{"formula": "cubic MnAu₂Ga", "sg": "Fm-3m, #225", "case": "germanium incorporated on the gallium sublattice, 1-in-8 replacement", "xc": "DFT (r2SCAN)", "electronic density of states near the Fermi level (within about 0.4 eV) [states/eV per atom]": 0.339, "spin polarisation in the vicinity of the Fermi level [%]": -22.08, "largest single-site spin moment (m_max) [μB]": 4.278}
{"formula": "triclinic Y₆BiP₂Te₃", "sg": "P-1, #2", "case": "neutral interstitial hydrogen, 36 atoms per supercell", "xc": "MGGAC", "electronic density of states near the Fermi level (within about 0.4 eV) [states/eV per atom]": 0.293}
{"formula": "monoclinic ZrTiSe₄", "sg": "P2/m, #10", "case": "antimony incorporated on the titanium sublattice, 1-in-4 replacement", "xc": "GFN1-xTB (tight binding)", "electronic density of states near the Fermi level (within about 0.4 eV) [states/eV per atom]": 0.776}
{"formula": "tetragonal Hf₂IrNi₃Si₄", "sg": "P-4m2, #115", "xc": "DFT (PBEsol)", "electronic density of states near the Fermi level (within about 0.4 eV) [states/eV per atom]": 0.348}
{"formula": "rhombohedral Sr₂PtAl", "sg": "R3m, #160", "case": "neutral strontium self-interstitial, 28 atoms per supercell", "xc": "SG4", "electronic density of states near the Fermi level (within about 0.4 eV) [states/eV per atom]": 0.828}
{"formula": "FeAl6", "sg": "Cmcm", "xc": "N12-SX", "electronic density of states near the Fermi level (within about 0.4 eV) [states/eV per atom]": 0.233}
{"formula": "V4Mo3Co", "sg": "P4/mmm", "xc": "DFT (PBEsol)", "electronic density of states near the Fermi level (within about 0.4 eV) [states/eV per atom]": 0.940, "spin polarisation in the vicinity of the Fermi level [%]": 8.26, "largest single-site spin moment (m_max) [μB]": 0.889}
{"formula": "Co2Si-type Pd₂Sn", "case": "lithium incorporated on the tin sublattice, 1-in-8 replacement", "xc": "hybrid DFT (HSE06)", "electronic density of states near the Fermi level (within about 0.4 eV) [states/eV per atom]": 0.236}
{"formula": "monoclinic Y₃Cu₉ZnGa₅", "sg": "C2/c, #15", "case": "pair in the far arrangement", "xc": "BEEF-vdW", "electronic density of states near the Fermi level (within about 0.4 eV) [states/eV per atom]": 0.494}
{"formula": "NiAs-type IrSb", "case": "copper incorporated on the iridium sublattice, 1-in-24 replacement", "xc": "optB86b-vdW", "electronic density of states near the Fermi level (within about 0.4 eV) [states/eV per atom]": 0.482}
{"formula": "monoclinic In₃AlN₃As", "sg": "Pm, #6", "case": "phosphorus incorporated on the arsenic sublattice, 1-in-4 replacement", "xc": "DFT (PBEsol)", "remark": "doubtful: the cells may differ in a second way, such as a distortion that only some of them made, so their differences needn't come from the stated change", "electronic density of states near the Fermi level (within about 0.4 eV) [states/eV per atom]": 0.111}
{"formula": "trigonal Hf₃ZrS₅Te₃", "sg": "P3m1, #156", "case": "bismuth incorporated on the tellurium sublattice (site 3 of 3), 1-in-12 replacement", "xc": "HSE06+D3(BJ)", "electronic density of states near the Fermi level (within about 0.4 eV) [states/eV per atom]": 0.166}
{"formula": "tetragonal Cu₃AlTe₄", "sg": "I-42m, #121", "xc": "DFT (LDA)", "electronic density of states near the Fermi level (within about 0.4 eV) [states/eV per atom]": 0.562}
{"formula": "hexagonal FeCo₄", "sg": "P-6m2, #187", "xc": "DFT (LDA)", "remark": "doubtful", "electronic density of states near the Fermi level (within about 0.4 eV) [states/eV per atom]": 1.498, "spin polarisation in the vicinity of the Fermi level [%]": -6.58, "largest single-site spin moment (m_max) [μB]": 1.503}
{"formula": "cubic PdNiSb", "sg": "F-43m, #216", "case": "silicon incorporated on the antimony sublattice, 1-in-8 replacement", "xc": "TPSS", "electronic density of states near the Fermi level (within about 0.4 eV) [states/eV per atom]": 0.665}
{"formula": "triclinic Zr₂Ti₃CrN₆", "sg": "P-1, #2", "case": "lead incorporated on the zirconium sublattice, 1-in-4 replacement", "xc": "DFT (PBEsol)", "electronic density of states near the Fermi level (within about 0.4 eV) [states/eV per atom]": 0.394, "spin polarisation in the vicinity of the Fermi level [%]": -5.55, "net spin magnetic moment per cell [μB]": 2.598, "largest single-site spin moment (m_max) [μB]": 1.596}
{"formula": "tetragonal NbPt", "sg": "P4/mmm, #123", "case": "zirconium incorporated on the niobium sublattice, 1-in-16 replacement", "xc": "hybrid DFT (HSE06)", "electronic density of states near the Fermi level (within about 0.4 eV) [states/eV per atom]": 0.456}
{"formula": "tetragonal Hf₃Te₂", "sg": "I4/mmm, #139", "case": "potassium incorporated on the hafnium sublattice (13-fold site), 1-in-15 replacement", "xc": "DFT (LDA)", "electronic density of states near the Fermi level (within about 0.4 eV) [states/eV per atom]": 0.556}
{"formula": "CsCl-type NiMn", "case": "copper incorporated on the nickel sublattice, 1-in-16 replacement", "xc": "DFT (PBEsol)", "electronic density of states near the Fermi level (within about 0.4 eV) [states/eV per atom]": 0.781, "spin polarisation in the vicinity of the Fermi level [%]": -40.92, "net spin magnetic moment per cell [μB]": 67.97, "largest single-site spin moment (m_max) [μB]": 3.421}
{"formula": "monoclinic NiV₂Se₆", "sg": "C2/m, #12", "case": "arsenic incorporated on the selenium sublattice (site 2 of 3), 1-in-18 replacement", "xc": "HSE12s", "electronic density of states near the Fermi level (within about 0.4 eV) [states/eV per atom]": 0.202}
{"formula": "monoclinic Ge₃Si₈C", "sg": "Cm, #8", "case": "neutral vacant germanium site (next to 1 C), 36 atoms per supercell", "xc": "GFN1-xTB (tight binding)", "electronic density of states near the Fermi level (within about 0.4 eV) [states/eV per atom]": 0.288}
{"formula": "rhombohedral SnGe", "sg": "R3m, #160", "case": "neutral vacant tin site (site 4 of 7), 42 atoms per supercell", "xc": "SOGGA", "electronic density of states near the Fermi level (within about 0.4 eV) [states/eV per atom]": 0.227}
{"formula": "Ba2Pt3PdGa4", "sg": "C222", "case": "Sn substituting for Ga (site 3 of 3), 1 in 12", "xc": "hybrid DFT (HSE06)", "electronic density of states near the Fermi level (within about 0.4 eV) [states/eV per atom]": 0.427}
{"formula": "tetragonal Fe₄Pt₃Ni₇", "sg": "P4/mmm, #123", "xc": "v2-sregTM", "electronic density of states near the Fermi level (within about 0.4 eV) [states/eV per atom]": 0.947, "spin polarisation in the vicinity of the Fermi level [%]": -52.29, "largest single-site spin moment (m_max) [μB]": 2.770}